Computed values

rhombohedral MgGa2PbO6 [R-3], pressure: 3 GPa by r2SCAN (remark: doubtful) => hole mass (harmonic mean over directions) 2.139 m_e
beta-Zn2V2O7, +1% isotropic strain within the (010) plane by PBEsol (remark: doubtful) => hole mass (harmonic mean over directions) 2.442 m_e